1. HfZrZn (Fmmm, orthorhombic): r2SCAN L* 81, CIE 1976 a* coordinate 2, b* value 1, CIE 1976 a,b chroma 2